Calculations on the removal of one surface atom as SiCl(g) on initially unpassivated, dimerized silicon (100) in the buckled p(2×2) structure, after taking up 1.7 HCl per nm² by adsorption (1.18 nm² cell) with rev-vdW-DF2//r2SCAN+rVV10 (remark: not checked against measurements; an upper bound) yield a removal energy (at the easiest site found, with any ligands taken from the surface) of 5.57 eV.
With DFT (r2SCAN), we obtain for O-doped Σ13 (431)[-111] symmetric tilt grain boundary in bcc Mo (substituting for Mo 1.4 Å from the boundary plane, one solute atom per 1.01 nm²) (remark: this method missed its lab check; the solute relaxes over 1 Å off that site) a segregation energy from an interstitial site in bulk Mo (negative if bound) of -1.24 eV.
Calculations on solid Ti(C9H15N2)(C5H4tBu)Cl2 (C9H15N2 has SMILES CC(C)c1cc(C(C)C)[n-]n1) (molecular crystal, space group C2/c, 4 formula units per primitive cell) with r2SCAN-D4//rev-vdW-DF2 (remark: the same calculation in rev-vdW-DF2 missed its lab check on differences between like compounds) yield a static sublimation energy (no vibrations) of 120.5 kJ/mol, a sublimation enthalpy at 298 K (estimated as the static energy minus 2RT) of 115.6 kJ/mol and a D4 dispersion part of the static sublimation energy of 80.1 kJ/mol.
With HSE06 on r2SCAN+rVV10 geometries, we obtain for antipolar orthorhombic (Pbca) HfO2 with Mo on 12.5% of the cation sites and charge-compensating vacancies on 6.25% of the cation sites (stress-free, one quasi-random Hf26Mo4O64 cell) (remark: not checked against measurements) a computed band gap (counting any defect levels) of 2.9 eV.
With transition-state theory on r2SCAN+rVV10, we obtain for the etch step CF4(g) → CF3 (on 1 O and 1 Sr) + F (on 4 Sr and 1 Ti) (CF4 breaking its C-F bond) on bare (001) face of tetragonal-phase SrTiO3, terminated by a SrO plane (1.21 nm² cell) (remark: not checked against measurements) a log10 of the rate of crossing the barrier in s⁻¹ (from the gas at 1 Torr, per free site, 25 °C) of -18.4, a log10 of the rate of crossing the barrier in s⁻¹ (from the gas at 1 Torr, per free site, 250 °C) of -9.5, a log10 of the rate of crossing the barrier in s⁻¹ (from the gas at 1 Torr, per free site, 600 °C) of -4.5, a log10 of the rate constant of crossing the barrier in s⁻¹ (from the adsorbed state, 25 °C) of -12.6, a log10 of the rate constant of crossing the barrier in s⁻¹ (from the adsorbed state, 250 °C) of -2.0 and a log10 of the rate constant of crossing the barrier in s⁻¹ (from the adsorbed state, 600 °C) of 3.7.
With rev-vdW-DF2, we obtain for NiCp adsorbed on Al/Ni-terminated NiAl(110) precovered with 12.8 Al per nm² (0.94 nm² cell) a shortest bond from adsorbate Ni to surface Al of 2.40 Å, a longest Ni-C bond length within the adsorbate of 2.14 Å and a longest C-C bond length within the adsorbate of 1.43 Å.
Calculations on the gas-phase reaction Mo(CH2CHCH2)Cp(CO)2 → MoCp(CO)2 + CH2CHCH2 with ωB97M(2)//PBE0-D3(BJ) (remark: not checked against measurements; a ground state's spin is unsure) yield a reaction enthalpy at 298 K of 361.8 kJ/mol.
Calculations on O-site vacancy in 3:1 In:Ga amorphous oxide (cation atomic ratio) (180-atom sample no. 7, Fermi level at the conduction band minimum, against ½O2) with DFT (r2SCAN) (remark: a learned potential made the glass; not checked against measurements) yield a lowest formation energy plus long-range migration barrier (charge +2) of 2.71 eV.
Calculations on free-standing monolayer GeS (puckered) with dielectric-dependent range-separated hybrid r2SCAN yield a computed band gap of 3.46 eV.
Calculations on C_N in β-silicon nitride (P6_3/m) (charge 0, spin 1/2, on the N site with 3 Si at a mean 1.73 Å, about C3h symmetry, nucleus: Si with 4 N at 1.73 Å, 4.32 Å from the atom with the most spin, mean of 6 alike) with DD-PBE0 on HSE06 geometries (remark: the isotropic part lacks core polarization) yield an isotropic ²⁹Si hyperfine coupling a of -0.95 MHz and an axial ²⁹Si hyperfine coupling b (A∥ = a + 2b) of -0.30 MHz.
With hybrid DFT (HSE06), we obtain for the N_O defect in amorphous InGaZnO4 with a low mass density of 5.24 g cm⁻³ (at an O site originally bonded to Ga at 1.86 Å, Ga at 1.88 Å, Zn at 2.04 Å, Fermi level at the conduction band minimum, against ½N2 and ½O2) (remark: a learned potential made the glass; not checked against measurements, and a related check on crystals missed; a single hole may be bound too weakly; one site in one model) a formation energy (charge 0) of 4.34 eV.
With RPBE//rev-vdW-DF2, we obtain for the reaction CH3CHCHC* → CH2CHCHC* + H* on W(110) (remark: not checked against measurements) a reaction energy (each species adsorbed separately) of -0.56 eV.